Simulation summary

Formula  Space group  Functional  Calculated bandgap energy [eV]
Fe3In  Pm-3m  PW91  0.00